LuCuSbI (space group P3m1) by revPBE -> calculated band-gap energy 0.20 eV